Relaxed structures from a DFT study of SiH2I adsorbed on Si-terminated tetragonal WSi2(112) precovered with 18.5 W per nm²

They can include metastable forms and reference structures, such as a clean host or a free molecule. Learned potentials proposed many of the starting structures, and made any amorphous part.

A slab (H2ISi61W47), relaxed in rev-vdW-DF2 with the first 48 atoms held:
111
Lattice="12.8777 0 0 -3.2607 9.6582 0 0 0 27.5" pbc="T T F"
Si 3.079 3.092 6
Si 9.518 3.092 6
Si -0.154 6.311 6
Si 6.285 6.311 6
Si 3.051 9.531 6
Si 9.49 9.531 6
Si 5.51 2.3 6.67
Si 11.949 2.3 6.67
Si 2.276 5.519 6.67
Si 8.715 5.519 6.67
Si -0.957 8.739 6.67
Si 5.482 8.739 6.67
W 1.479 1.485 7.322
W 7.918 1.485 7.322
W 4.685 4.705 7.322
W 11.124 4.705 7.322
W 1.451 7.924 7.322
W 7.89 7.924 7.322
Si 3.887 0.671 7.973
Si 10.326 0.671 7.973
Si 0.654 3.89 7.973
Si 7.093 3.89 7.973
Si 3.86 7.109 7.973
Si 10.299 7.109 7.973
Si 3.085 3.098 8.643
Si 9.524 3.098 8.643
Si -0.148 6.317 8.643
Si 6.29 6.317 8.643
Si 3.057 9.537 8.643
Si 9.496 9.537 8.643
W 5.493 2.283 9.294
W 11.932 2.283 9.294
W 2.26 5.503 9.294
W 8.699 5.503 9.294
W -0.973 8.722 9.294
W 5.465 8.722 9.294
Si 1.462 1.468 9.946
Si 7.901 1.468 9.946
Si 4.668 4.688 9.946
Si 11.107 4.688 9.946
Si 1.435 7.907 9.946
Si 7.874 7.907 9.946
Si 3.893 0.676 10.616
Si 10.332 0.676 10.616
Si 0.66 3.896 10.616
Si 7.099 3.896 10.616
Si 3.866 7.115 10.616
Si 10.304 7.115 10.616
W 3.07 3.087 11.299
W 9.507 3.083 11.267
W -0.153 6.306 11.299
W 6.266 6.309 11.279
W 3.051 9.517 11.3
W 9.48 9.53 11.308
Si 5.496 2.28 11.929
Si 8.699 5.525 11.864
Si -0.964 8.736 11.941
Si 11.918 2.274 11.956
Si 2.257 5.482 11.965
Si 5.447 8.699 11.957
Si 11.112 4.702 12.525
Si 1.466 1.49 12.616
Si 7.922 1.455 12.603
Si 4.678 4.689 12.603
Si 1.455 7.923 12.579
Si 7.868 7.917 12.582
W 3.912 0.667 13.207
W 7.109 3.924 13.177
W 10.304 7.159 13.225
W 10.319 0.679 13.258
W 0.653 3.892 13.272
W 3.855 7.075 13.283
Si 3.07 3.095 13.945
Si 9.48 3.054 13.902
Si -0.112 6.261 13.895
Si 9.429 9.543 13.942
Si 6.228 6.292 13.983
Si 3.073 9.484 13.954
Si 8.663 5.664 14.358
Si 5.781 2.335 14.606
Si -0.935 8.903 14.61
Si 11.834 2.351 14.72
Si 5.419 8.624 14.683
Si 2.22 5.421 14.779
W 10.964 4.755 15.063
W 1.395 1.579 15.24
W 7.823 7.871 15.224
W 1.44 7.987 15.164
W 8.018 1.377 15.279
W 4.807 4.631 15.254
W 3.893 1.63 16.047
W 7.833 3.92 15.977
W 10.489 0.626 16.101
W 0.409 4.034 16.221
W -1.003 6.902 16.198
W 3.796 6.947 16.263
W -2.848 9.024 16.454
W 6.157 0.057 16.637
W 10.331 3.064 16.849
W 6.493 6.18 16.762
W 9.188 6.213 16.754
W 2.894 4.076 16.925
W 6.014 2.71 17.249
W 5.351 8.837 17.219
W -0.242 9.092 17.22
W 1.503 6.374 17.316
W -0.297 1.75 17.355
Si 7.294 0.823 18.735
H 7.321 2.462 18.673
I 0.992 8.022 19.498
H 6.838 0.69 20.166

A slab (H2ISi61W47), relaxed in rev-vdW-DF2 with the first 48 atoms held:
111
Lattice="12.8777 0 0 -3.2607 9.6582 0 0 0 27.5" pbc="T T F"
Si 3.079 3.092 6
Si 9.518 3.092 6
Si -0.154 6.311 6
Si 6.285 6.311 6
Si 3.051 9.531 6
Si 9.49 9.531 6
Si 5.51 2.3 6.67
Si 11.949 2.3 6.67
Si 2.276 5.519 6.67
Si 8.715 5.519 6.67
Si -0.957 8.739 6.67
Si 5.482 8.739 6.67
W 1.479 1.485 7.322
W 7.918 1.485 7.322
W 4.685 4.705 7.322
W 11.124 4.705 7.322
W 1.451 7.924 7.322
W 7.89 7.924 7.322
Si 3.887 0.671 7.973
Si 10.326 0.671 7.973
Si 0.654 3.89 7.973
Si 7.093 3.89 7.973
Si 3.86 7.109 7.973
Si 10.299 7.109 7.973
Si 3.085 3.098 8.643
Si 9.524 3.098 8.643
Si -0.148 6.317 8.643
Si 6.29 6.317 8.643
Si 3.057 9.537 8.643
Si 9.496 9.537 8.643
W 5.493 2.283 9.294
W 11.932 2.283 9.294
W 2.26 5.503 9.294
W 8.699 5.503 9.294
W -0.973 8.722 9.294
W 5.465 8.722 9.294
Si 1.462 1.468 9.946
Si 7.901 1.468 9.946
Si 4.668 4.688 9.946
Si 11.107 4.688 9.946
Si 1.435 7.907 9.946
Si 7.874 7.907 9.946
Si 3.893 0.676 10.616
Si 10.332 0.676 10.616
Si 0.66 3.896 10.616
Si 7.099 3.896 10.616
Si 3.866 7.115 10.616
Si 10.304 7.115 10.616
W 3.071 3.082 11.305
W 9.509 3.076 11.274
W -0.154 6.306 11.309
W 6.266 6.314 11.27
W 3.053 9.515 11.315
W 9.475 9.534 11.3
Si 5.5 2.286 11.909
Si 8.717 5.529 11.863
Si -0.972 8.73 11.946
Si 11.908 2.27 11.964
Si 2.248 5.48 11.972
Si 5.444 8.701 11.954
Si 11.107 4.696 12.547
Si 1.455 1.488 12.618
Si 7.917 1.46 12.619
Si 4.682 4.689 12.586
Si 1.458 7.919 12.601
Si 7.881 7.925 12.564
W 7.112 3.956 13.136
W 3.927 0.667 13.2
W 10.297 7.154 13.217
W 10.304 0.673 13.288
W 0.656 3.887 13.277
W 3.849 7.07 13.289
Si 9.461 3.021 13.937
Si -0.136 6.259 13.915
Si 6.273 6.331 13.913
Si 9.434 9.543 13.945
Si 3.079 3.089 13.973
Si 3.086 9.492 14.022
Si 8.658 5.639 14.374
Si 5.857 2.335 14.531
Si 11.823 2.325 14.747
Si 5.433 8.592 14.655
Si -0.916 8.905 14.66
Si 2.205 5.425 14.798
W 10.92 4.736 15.095
W 1.383 1.57 15.218
W 4.922 4.664 15.204
W 7.856 7.873 15.199
W 1.456 8.028 15.22
W 8.016 1.272 15.427
W 3.945 1.357 15.889
W 7.908 3.847 15.981
W 10.515 0.592 16.142
W 0.351 4.089 16.184
W 3.758 6.861 16.244
W -0.925 6.893 16.277
W -2.856 8.99 16.453
W 6.557 6.082 16.703
W 3.108 3.727 16.79
W 9.265 6.22 16.754
W 2.929 9.536 16.835
W 10.38 3.007 16.924
W 5.845 2.604 17.057
W 5.422 8.521 17.124
W -0.274 9.141 17.252
W -0.195 1.77 17.431
W 1.342 6.168 17.358
Si 1.216 3.698 18.447
H 2.884 3.38 18.648
H 0.579 2.309 19.161
I 1.072 5.649 20.164

A slab (H2ISi61W47), relaxed in rev-vdW-DF2 with the first 48 atoms held:
111
Lattice="12.8777 0 0 -3.2607 9.6582 0 0 0 27.5" pbc="T T F"
Si 3.079 3.092 6
Si 9.518 3.092 6
Si -0.154 6.311 6
Si 6.285 6.311 6
Si 3.051 9.531 6
Si 9.49 9.531 6
Si 5.51 2.3 6.67
Si 11.949 2.3 6.67
Si 2.276 5.519 6.67
Si 8.715 5.519 6.67
Si -0.957 8.739 6.67
Si 5.482 8.739 6.67
W 1.479 1.485 7.322
W 7.918 1.485 7.322
W 4.685 4.705 7.322
W 11.124 4.705 7.322
W 1.451 7.924 7.322
W 7.89 7.924 7.322
Si 3.887 0.671 7.973
Si 10.326 0.671 7.973
Si 0.654 3.89 7.973
Si 7.093 3.89 7.973
Si 3.86 7.109 7.973
Si 10.299 7.109 7.973
Si 3.085 3.098 8.643
Si 9.524 3.098 8.643
Si -0.148 6.317 8.643
Si 6.29 6.317 8.643
Si 3.057 9.537 8.643
Si 9.496 9.537 8.643
W 5.493 2.283 9.294
W 11.932 2.283 9.294
W 2.26 5.503 9.294
W 8.699 5.503 9.294
W -0.973 8.722 9.294
W 5.465 8.722 9.294
Si 1.462 1.468 9.946
Si 7.901 1.468 9.946
Si 4.668 4.688 9.946
Si 11.107 4.688 9.946
Si 1.435 7.907 9.946
Si 7.874 7.907 9.946
Si 3.893 0.676 10.616
Si 10.332 0.676 10.616
Si 0.66 3.896 10.616
Si 7.099 3.896 10.616
Si 3.866 7.115 10.616
Si 10.304 7.115 10.616
W 3.072 3.09 11.306
W 9.507 3.08 11.275
W -0.157 6.299 11.277
W 6.272 6.308 11.275
W 3.045 9.53 11.292
W 9.479 9.532 11.3
Si 8.695 5.514 11.866
Si -0.962 8.735 11.916
Si 5.449 8.707 11.948
Si 5.482 2.275 11.962
Si 11.92 2.275 11.957
Si 2.256 5.482 11.963
Si 11.113 4.697 12.542
Si 1.45 7.913 12.548
Si 1.475 1.48 12.599
Si 7.914 1.47 12.61
Si 4.687 4.703 12.599
Si 7.876 7.92 12.578
W 7.091 3.914 13.206
W 3.868 7.097 13.247
W 10.306 7.153 13.206
W 3.896 0.649 13.252
W 10.319 0.678 13.256
W 0.654 3.888 13.286
Si 9.486 3.049 13.928
Si 3.059 3.122 13.92
Si -0.111 6.248 13.874
Si 3.09 9.486 13.912
Si 6.239 6.307 13.96
Si 9.424 9.538 13.958
Si 8.705 5.645 14.35
Si -0.97 8.824 14.545
Si 5.423 8.649 14.647
Si 5.672 2.379 14.695
Si 11.878 2.355 14.734
Si 2.221 5.414 14.837
W 11.013 4.75 15.103
W 1.446 7.916 15.079
W 7.991 1.402 15.248
W 1.425 1.547 15.174
W 4.784 4.742 15.248
W 7.825 7.842 15.235
W 7.936 3.932 15.996
W 10.487 0.604 16.058
W -0.899 6.886 16.232
W 3.726 7.11 16.198
W 3.7 2.263 16.297
W 0.534 3.987 16.304
W 5.726 0.336 16.402
W -2.812 8.907 16.438
W 6.416 6.167 16.759
W 9.203 6.201 16.753
W 10.4 3.021 16.868
W -0.226 9.353 17.025
W 5.361 8.814 17.143
W 2.855 4.545 17.25
W -0.212 1.685 17.279
W 6.088 2.861 17.308
W 1.394 6.616 17.46
Si 7.048 0.595 18.558
H 7.141 2.241 18.782
I 0.557 8.296 19.504
H 6.429 0.351 19.91
